Calculated properties

hydroxylated ZrO2(-111) in the monoclinic phase, with 4.5 bridging OH/nm², MoO2Cl2 adsorbed on a full inhibitor layer of butanal (bound by butanal + H* → C4H9O*; 3.0 per nm²), less one molecule per cell,, supercell area of 1.33 nm² | r2SCAN+rVV10 | d(Cl_ads–Zr_surf), shortest: 2.75 Å | d(O_ads–Zr_surf), shortest: 2.34 Å | d(Mo_ads–O_surf), shortest: 1.92 Å | Mo height of the precursor above the pristine layer's top heavy atom: -2.0 Å | Bader net charge of the adsorbate: -0.32 e